Simulation summary

A surface Hf atom (bonded to 6 O, and to Cl of the adsorbate; 1.6 Å below the adsorbate-free surface's top heavy atom; one of 2 alike) beside the adsorbed product of the step O-H* + SiCl4 → O-SiCl3* + HCl on hydroxylated (-111) surface of monoclinic HfO2 with 2.3 terminal and 2.3 bridging OH groups per nm² (0.76 nm⁻² coverage) was studied in PBEsol ΔSCF on r²SCAN+rVV10 geometries (remark: its lab check passed, but had no case like this; the product may have lower forms; less sure for a transition metal in a compound), where its core-level Hf 4f7/2 binding-energy shift (relative to the substrate's own line) equals 0.22 eV.